First-principles data

OH-terminated amorphous Al2O3 (7.2 OH nm⁻²), F atom (bonded to Ti, and to Al of the surface) of intact adsorbed TiF4, coverage 0.90 per nm²
functional: r2SCAN on r2SCAN+rVV10 geometries
remark: one small patch, and a learned potential made the glass; the surface is metastable, as it has a lower form; partly dissociated, with a bond stretched by over 18%; a bond of the surface opens
ground-state Bader charge of F: -0.81 e
Bader charge on core-ionised F, counting the hole's positive charge: -0.02 e
Bader electrons gained by the adsorbate upon core-hole creation (overestimates the charge transfer): 0.16

hydroxylated m-HfO2(-111) slab with 2.3 singly coordinated and 2.3 bridge-bonded OH groups per nm² of surface, F atom (bonded to Cl) of intact adsorbed ClF3, coverage 0.76 per nm²
functional: r2SCAN on r2SCAN+rVV10 geometries
remark: partly dissociated, with a bond stretched by over 18%; at best metastable, as a reacted form is lower; less sure, as electrons probably drifted into a level that the hole pulls down
Bader charge on core-ionised F, counting the hole's positive charge: 0.08 e
Bader electrons gained by the adsorbate upon core-hole creation (overestimates the charge transfer): 0.45